formula, space group, case, observed, method, result
Ga2 S1 Se2, "P1, triclinic", -, -, PET-MAD-S 1.6+D3(BJ) (machine-learned potential), bulk modulus B0 40 GPa
Ge2 Sb1 Sc1 Te5, "P3m1, trigonal", "V_Sc⁰ defect, supercell size: 36 atoms", -, DFT-LDA, computed largest eigenvalue gap in the neighborhood of the Fermi level 0.216 eV; computed occupied-unoccupied gap 0.000 eV
ordered Si₀.₅Ge₀.₃Sn₀.₂, "R3m, rhombohedral", "Mn_Si defect (site 2 of 5), Mn doping level: 20%", -, DFT (PBE), average DOS within approximately ±0.4 eV of the Fermi level 0.351 states/eV per atom
ordered Sn₀.₂₅Si₀.₇₅, "P2/m, monoclinic", -, -, DFT (PBEsol), ΔHf 0.1 eV atom⁻¹
Ba2 O6 Ta1 Zr1, "Fm-3m, cubic", -, -, DFT-LDA, bulk modulus B0 192 GPa
rock-salt YP, Fm-3m, "Zr substituting for Y, 12.5% Zr", -, DFT (PBEsol), average DOS within approximately ±0.4 eV of the Fermi level 0.162 states/eV per atom
rutile GeO2, P42/mnm, "(101) surface, 7.3 Å film", "bulk GeO2 (rutile, P42/mnm): optical gap 5.35 eV (direct-allowed transition)", HSE06@PBE, computed lowest direct band-gap energy E_dir 4.057 eV
Li4Au2GaPb, R3m, "Sn substituting for Pb, 1 in 4", -, PBE+D3, average DOS within approximately ±0.4 eV of the Fermi level 0.267 states/eV per atom